First-principles data

compound, symmetry, case, functional, result
hexagonal TaWS4, "P-6m2, no. 187", -1.5% (0001) biaxial strain, rev-vdW-DF2, volume 18.2 Å³ per atom
orthorhombic ordered Hf0.5Ti0.5WMo, "Imm2, no. 44", "+2% (001) biaxial strain, out-of-plane dimension fixed", WC, "density of states within about 0.2 eV of the Fermi level 0.509 states/eV per atom; energy relative to the unstrained cell 20.14 meV/atom; mean in-plane stress, positive in tension 8.901 GPa"